With r2SCAN+rVV10, we obtain for CsScS2 (R-3m) a volume of 26 Å³/atom.
With r2SCAN+rVV10, we obtain for Sn2ZrS4 (Pbam) a volume of 26 Å³/atom.